Calculated properties

## Si(100)-(2×1), with one Br on each dimer atom, after replacing 1.7 Br per nm² by F, removal of one surface atom as SiF(g), 1.18 nm² cell
r²SCAN+rVV10 results
remark: not checked against measurements; an upper bound
removal energy (at the easiest site found, with any ligands taken from the surface): 6.20 eV